Task: estimate the r2SCAN result for Ge2 N2 O1 (space group Cmc21).
Answer: energy of the self-trapped hole level above the valence band maximum 1.24 eV and hole self-trapping energy 0.40 eV

Q: What does r2SCAN give for Ba2AgZn3 (space group Fmmm)?
A: The total magnetic moment per atom is 0.0 μB per atom.